Task: estimate the HSE06-D3(BJ)//r2SCAN+rVV10 result for the etch step (*Ge)3GeH + N2O(g) → (*Ge)2GeH-O-*Ge + N2(g) (N2O inserting O into the Ge-Ge back bond) on H-terminated Ge(111) (one H per surface Ge atom) (simulation cell of 1.25 nm²) (remark: its k-points omit Γ, so the gap may be too wide).
Answer: calculated electronic gap of the starting thin slab model, counting surface states 1.82 eV, slab valence band maximum (VBM) including surface states, relative to vacuum, before reaction -4.86 eV, slab LUMO energy vs. vacuum before the reaction step -3.04 eV, calculated thin-slab band gap including surface states at the transition state 0.86 eV, calculated gap between the highest occupied and lowest unoccupied levels of the thin slab, surface states included, after the step and loss of any gaseous product 1.92 eV and slab HOMO energy vs. vacuum after reaction, with any gas-phase product removed -5.06 eV

Task: estimate the HSE06-D3(BJ)//r2SCAN+rVV10 result for the reaction B(C2H5)3(g) + NH2* → NH(B(C2H5)2)* + C2H6(g) (exchange with a surface group; the two bonds swap partners) at a surface Al atom on otherwise clean AlN(10-10) (a neighbouring N bears H, 1.23 nm² cell) (remark: its k-points omit Γ, so the gap may be too wide).
Answer: calculated E<sub>gap</sub> (thin slab, incl. surface states, before reaction) 3.99 eV, highest occupied orbital energy E<sub>HOMO</sub> of the unreacted slab (vacuum level at zero) -6.09 eV, energy of the slab's lowest unoccupied state relative to the vacuum level before reaction -2.10 eV, calculated band gap of the thin slab at the transition state (surface states included) 3.77 eV, calculated E<sub>gap</sub> (thin slab, incl. surface states, after reaction, any gas product removed) 3.99 eV and slab HOMO energy vs. vacuum after reaction (any gas-phase product removed) -6.01 eV

Task: estimate the HSE06-D3(BJ)//r2SCAN+rVV10 result for the etch step (*O)SnF3 + H2O(g) → *OH + SnF3(OH)(g) (H2O breaking the last Sn-O back bond; once the site has reacted with 2 HF; Sn in place of the reacting Si atom; the site also has a dative bond to *OH) on α-cristobalite SiO<sub>2</sub>(101) slab terminated by 4.9 single Si–OH groups per nm² of surface (simulation cell of 1.63 nm²).
Answer: calculated electronic gap of the starting thin slab model, counting surface states 6.84 eV, slab valence band maximum (VBM) including surface states, relative to vacuum, before reaction -9.62 eV and slab LUMO energy vs. vacuum before the reaction step -2.78 eV

Task: estimate the HSE06-D3(BJ)//r2SCAN+rVV10 result for the reaction NH2* + H2S → SH* + NH3 (surface group's replacement) on amorphous Si3N4 with 4.3 NH2 and 4.3 NH per nm² (in-plane supercell area of 1.16 nm²) (remark: its edge-sharing tetrahedra may be unusually reactive; one patch of a glass that a learned potential made).
Answer: calculated E<sub>gap</sub> (thin slab, incl. surface states, after reaction, any gas product removed) 4.52 eV, slab HOMO energy vs. vacuum after reaction (any gas-phase product removed) -5.57 eV and energy of the slab's lowest unoccupied state relative to the vacuum level after reaction and removal of any gas-phase product -1.05 eV

Task: estimate the HSE06-D3(BJ)//r2SCAN+rVV10 result for the reaction O-H* + SiMe4 → O-SiMe3* + CH4 (first ligand exchange) on hydroxylated α-Al2O3(0001), with 15.3 bridging OH per nm² (1.37 nm² cell).
Answer: calculated E<sub>gap</sub> (thin slab, incl. surface states, before reaction) 5.65 eV, highest occupied orbital energy E<sub>HOMO</sub> of the unreacted slab (vacuum level at zero) -6.32 eV, energy of the slab's lowest unoccupied state relative to the vacuum level before reaction -0.67 eV, calculated E<sub>gap</sub> (thin slab, incl. surface states, after reaction, any gas product removed) 4.63 eV, slab HOMO energy vs. vacuum after reaction (any gas-phase product removed) -5.34 eV and energy of the slab's lowest unoccupied state relative to the vacuum level after reaction and removal of any gas-phase product -0.71 eV

Q: What does HSE06-D3(BJ)//r2SCAN+rVV10 give for the etch step (*Si)3Si(OH) + HBr(g) → (*Si)2SiBr(OH) + *SiH (HBr breaking the Si-Si back bond) on Si(111), with one OH on each top Si atom (1.15 nm² cell) (remark: its k-points omit Γ, so the gap may be too wide)?
A: The calculated electronic gap of the starting thin slab model, counting surface states is 1.74 eV, the slab valence band maximum (VBM) including surface states, relative to vacuum, before reaction is -4.91 eV, the slab LUMO energy vs. vacuum before the reaction step is -3.17 eV, the calculated gap between the highest occupied and lowest unoccupied levels of the thin slab, surface states included, after the step and loss of any gaseous product is 1.81 eV, the slab HOMO energy vs. vacuum after reaction, with any gas-phase product removed is -5.30 eV and the slab LUMO energy vs. vacuum after reaction, with any gas-phase product removed is -3.48 eV.

Task: estimate the HSE06-D3(BJ)//r2SCAN+rVV10 result for the etch step Cl2(g) → Cl (held as an anion, near the surface but with no covalent bond to it) + Cl (on a further Ge and a further Si), with the surface's Ge-Si parted (the first reaction of Cl2 near the Si-Ge back bond of (*Ge)2(*GeCl)SiCl) on Si0.5Ge0.5(100)-(2×1), with one Cl on each dimer atom (near the site: one Ge that starts bonded to Si at 2.38, Ge at 2.44, Ge at 2.44 and Ge at 2.45 Å, 1.22 nm² cell) (remark: its k-points omit Γ, so the gap may be too wide; one random arrangement of the alloy).
Answer: calculated electronic gap of the starting thin slab model, counting surface states 1.89 eV, slab valence band maximum (VBM) including surface states, relative to vacuum, before reaction -6.60 eV, slab LUMO energy vs. vacuum before the reaction step -4.71 eV, calculated thin-slab band gap including surface states at the transition state 1.71 eV and calculated bandgap of the thin slab with surface states in the adsorbed-product configuration 1.53 eV

Q: What does HSE06-D3(BJ)//r2SCAN+rVV10 give for the reaction O-H* + BBr3 → O-BBr2* + HBr (first ligand exchange) on hydroxylated m-HfO<sub>2</sub>(-111) with 2.3 terminal and 2.3 bridging OH per nm² (in-plane supercell area of 1.31 nm²)?
A: The calculated E<sub>gap</sub> (thin slab, incl. surface states, before reaction) is 5.93 eV, the highest occupied orbital energy E<sub>HOMO</sub> of the unreacted slab (vacuum level at zero) is -7.75 eV, the energy of the slab's lowest unoccupied state relative to the vacuum level before reaction is -1.82 eV, the calculated E<sub>gap</sub> (thin slab, incl. surface states, after reaction, any gas product removed) is 5.91 eV, the slab HOMO energy vs. vacuum after reaction (any gas-phase product removed) is -7.78 eV and the energy of the slab's lowest unoccupied state relative to the vacuum level after reaction and removal of any gas-phase product is -1.87 eV.

Q: What does HSE06-D3(BJ)//r2SCAN+rVV10 give for the etch step (*NH)2(*O)SiF + HCl(g) → (*NH)2SiClF + *OH (HCl breaking the Si-O back bond) on amorphous Si<sub>2</sub>N<sub>2</sub>O surface with 1.7 NH<sub>2</sub>/nm², 3.4 OH/nm² and 3.4 NH/nm² (Si center with initial d(Si–F) = 1.59 Å, d(Si–O) = 1.64 Å and d(Si–N) = 1.69, 1.71 Å, breaking the 1.64 Å bond, cell area 1.18 nm²) (remark: one patch of a glass that a learned potential made; one site of one small amorphous model; the surface is metastable, as it has a lower form)?
A: The calculated electronic gap of the starting thin slab model, counting surface states is 5.19 eV, the slab valence band maximum (VBM) including surface states, relative to vacuum, before reaction is -6.20 eV, the slab LUMO energy vs. vacuum before the reaction step is -1.01 eV and the calculated thin-slab band gap including surface states at the transition state is 5.24 eV.

Task: estimate the HSE06-D3(BJ)//r2SCAN+rVV10 result for the reaction As4(g) → As4* (adsorption of a growth species) on clean AlAs(001) in its c(4×4)-β reconstruction (in-plane supercell area of 1.28 nm²) (remark: its k-points omit Γ, so the gap may be too wide).
Answer: calculated E<sub>g</sub>,slab before adsorption, surface states included 1.63 eV, HOMO energy of the slab before adsorption vs. vacuum -5.55 eV, lowest unoccupied state of the slab without the adsorbate, relative to E<sub>vac</sub> -3.92 eV, calculated thin-slab gap after adsorption of the molecule 1.63 eV, top of the occupied states of the slab with the molecule adsorbed, relative to vacuum -5.54 eV and slab LUMO energy with the molecule adsorbed, vacuum-referenced -3.91 eV

Q: What does HSE06-D3(BJ)//r2SCAN+rVV10 give for the reaction InCH3(g) → InCH3* (adsorption of a growth species) on pristine (110) facet of GaP (in-plane supercell area of 1.25 nm²) (remark: its k-points omit Γ, so the gap may be too wide)?
A: The calculated E<sub>g</sub>,slab before adsorption, surface states included is 2.34 eV, the HOMO energy of the slab before adsorption vs. vacuum is -6.03 eV, the lowest unoccupied state of the slab without the adsorbate, relative to E<sub>vac</sub> is -3.69 eV, the calculated thin-slab gap after adsorption of the molecule is 2.30 eV, the top of the occupied states of the slab with the molecule adsorbed, relative to vacuum is -5.64 eV and the slab LUMO energy with the molecule adsorbed, vacuum-referenced is -3.35 eV.

Task: estimate the r2SCAN+rVV10 result for a neutral S atom on C's site in H-covered 4H-SiC(11-20) (1.07 nm² cell) (remark: includes a rearrangement of the surface; its k-points omit Γ, so the gap may be too wide).
Answer: calculated gap of the thin slab with its surface states (with S in the fourth atomic layer) 1.07 eV and calculated gap of the thin slab with its surface states (with S in the fifth atomic layer) 1.07 eV

Q: What does HSE06-D3(BJ)//r2SCAN+rVV10 give for the reaction SiH4(g) → SiH3* + H* (dissociative adsorption; SiH3 goes to the P atom and H to the In atom) at two top atoms that face each other across a trough (bare In and bare P) on pristine (110) facet of InP (in-plane supercell area of 1.47 nm²) (remark: its k-points omit Γ, so the gap may be too wide)?
A: The calculated E<sub>gap</sub> (thin slab, incl. surface states, before reaction) is 2.37 eV, the highest occupied orbital energy E<sub>HOMO</sub> of the unreacted slab (vacuum level at zero) is -5.83 eV, the energy of the slab's lowest unoccupied state relative to the vacuum level before reaction is -3.46 eV, the calculated band gap of the thin slab at the transition state (surface states included) is 2.37 eV and the calculated post-reaction bandgap of the thin slab with surface states included and the products still adsorbed is 2.33 eV.

Task: estimate the HSE06-D3(BJ)//r2SCAN+rVV10 result for the etch step (*Si)3CH + HF(g) + HF(g) → (*Si)3CF + HF(g) + H2(g) (HF replacing H, with a second HF as the proton's relay) on 4H-SiC(000-1):H (1 H per top C) (simulation cell of 0.98 nm²) (remark: on the hexagonally stacked one of this polytype's two terraces).
Answer: calculated electronic gap of the starting thin slab model, counting surface states 3.52 eV, slab valence band maximum (VBM) including surface states, relative to vacuum, before reaction -4.45 eV, slab LUMO energy vs. vacuum before the reaction step -0.93 eV, calculated gap between the highest occupied and lowest unoccupied levels of the thin slab, surface states included, after the step and loss of any gaseous product 3.46 eV, slab HOMO energy vs. vacuum after reaction, with any gas-phase product removed -4.90 eV and slab LUMO energy vs. vacuum after reaction, with any gas-phase product removed -1.44 eV

Task: estimate the r2SCAN+rVV10 result for the reaction H2 → H* + H* (dissociative adsorption) on bare wurtzite ZnO(10-10) (1.34 nm² cell).
Answer: calculated E<sub>gap</sub> (thin slab, incl. surface states, before reaction) 1.23 eV and calculated band gap of the thin slab at the transition state (surface states included) 1.27 eV

Task: estimate the r2SCAN+rVV10 result for the etch step *Ga + *NH + HF(g) + NH3(g) → *Ga-F + *NH-H + NH3(g) (HF splitting its H-F bond over Ga and NH, with NH3 as the proton's relay) on F/H-terminated GaN(10-10) (one F per surface Ga, one H per surface N) (simulation cell of 0.99 nm²) (remark: the product has a lower form).
Answer: calculated gap between the highest occupied and lowest unoccupied levels of the thin slab, surface states included, after the step and loss of any gaseous product 2.90 eV